| Compound | Symmetry | Theory | Bulk modulus divided by modulus of rigidity | Longitudinal sound velocity [km/s] | Shear wave velocity [km/s] | Average speed of sound [km/s] | ΘD [K] | Minimum lattice contribution to the thermal conductivity [W/(m·K)] |
|---|---|---|---|---|---|---|---|---|
| MnN₂S₂ | P-1, triclinic | r2SCAN+rVV10 | 1.64 | 3.73 | 2.16 | 2.40 | 270 | 0.64 |